With DFT-r2SCAN, we obtain for an O atom (bonded to 4 In; 3.18 Å from the defect) at an O vacancy holding one H (charge -1; as H on metal; the missing O was bonded to 1 In and 2 Zn; nearest metals Zn at 1.9 Å, In at 2.2 Å, Zn at 2.4 Å, Ga at 3.0 Å and Zn at 3.5 Å) in am-InGaZnO4 (remark: not checked against measurements; a learned potential made the glass; metals trap two of the electrons, and in HSE06 such forms are almost never as stable as charge +1; without the cell's charged background, about 0.2 eV higher per unit of positive charge; with the core hole its sign may differ) an initial-state contribution to the O 1s binding energy shift from the average over O atoms in the defect-free film of 0.06 eV and an O 1s binding energy shift without final-state effects, relative to the same atom in the absence of the defect of 0.06 eV.